We ran r2SCAN on LiLa2HO3 [Immm, #71] and found that its average QTAIM atomic volume of Li is 2.7 Å^3, its average QTAIM atomic volume of La is 17.9 Å^3, its average QTAIM atomic volume of O is 13.6 Å^3 and its average QTAIM atomic volume of H is 7.8 Å^3.

We ran r2SCAN+U on Rb3Mn4F12 [Im-3m, #229] and found that its average QTAIM atomic volume of Rb is 21.8 Å^3, its average QTAIM atomic volume of Mn is 9.2 Å^3 and its average QTAIM atomic volume of F is 14.5 Å^3.

We ran r2SCAN on CoNi4Zn [P4/mmm, #123] and found that its average QTAIM atomic volume of Co is 10.5 Å^3, its average QTAIM atomic volume of Ni is 11.0 Å^3 and its average QTAIM atomic volume of Zn is 10.8 Å^3.

When TiMnRu2 [P4/mmm, #123] is calculated with r2SCAN, the average QTAIM atomic volume of Ti is 8.9 Å^3, the average QTAIM atomic volume of Mn is 10.6 Å^3 and the average QTAIM atomic volume of Ru is 18.1 Å^3.